DFT results

r²SCAN run on β-Ga2O3 (C2/m) with 5.56% S occupancy of the O sublattice (N_S = 3.2×10²¹ cm⁻³), periodic array of neutral dopants, site beside 3 Ga (1 of them tetrahedral), at the undoped r2SCAN lattice, site symmetry m (remark: not checked against measurements) finished: interatomic distance from S averaged over its first nearest neighbors (1NN) = 2.223 Å, minimum nearest-neighbour distance of S = 2.145 Å, maximum S–ligand bond length = 2.262 Å, displacement of the S atom from its ideal lattice site = 0.47 Å, ⟨d_NN⟩ of the replaced atom in the pure host = 1.909 Å